DFT results

formula	space group	case	functional	result
VAgSrTe$_{3}$	P2$_{1}$/m, no. 11	-	PBEsol+SOC	density of states within about 0.4 eV of the Fermi level 0.560 states/eV per atom; largest spin moment on one atom 2.153 μB; largest orbital moment on one atom, in size 0.041 μB
OsNiBa$_{2}$O$_{6}$	Fm$\bar{3}$m, no. 225	Y dopant on a Ba site, 1 of 8 replaced	r2SCAN	density of states within about 0.4 eV of the Fermi level 0.306 states/eV per atom; spin polarisation near the Fermi level 99.29 %; net spin moment of the cell 17 μB; largest spin moment on one atom 1.733 μB
Ni$_{4}$Ti	I4/m, no. 87	-	r2SCAN	density of states within about 0.4 eV of the Fermi level 1.203 states/eV per atom; shear modulus (Hill average) 73.10 GPa; Young's modulus (Hill average) 196.6 GPa; elastic constant C11 296.6 GPa; elastic constant C12 151.9 GPa; elastic constant C13 182.8 GPa
Al$_{4}$GaRhSc	P4/mmm, no. 123	neutral Al vacancy, 28 atoms/cell	PBEsol	density of states within about 0.4 eV of the Fermi level 0.360 states/eV per atom
Sn$_{2}$FeNb$_{6}$	P31m, no. 157	Cd dopant on a Sn site, 1 of 6 replaced	optB88-vdW	density of states within about 0.4 eV of the Fermi level 0.879 states/eV per atom
CaGe2P2	R-3m	neutral Ge interstitial, 35-atom cell	LDA	density of states within about 0.4 eV of the Fermi level 0.204 states/eV per atom
MoSi7C8	I-4m2	Sb substituting for Si (site 1 of 2), 1 in 14	r2SCAN+D3(BJ)-ATM	density of states within about 0.4 eV of the Fermi level 0.167 states/eV per atom; spin polarisation near the Fermi level -3.37 %; net spin moment of the cell 4.099 μB; largest spin moment on one atom 1.112 μB
RhRuSr$_{2}$Si$_{2}$	P$\bar{4}$m2, no. 115	-	PBEsol	density of states within about 0.4 eV of the Fermi level 0.524 states/eV per atom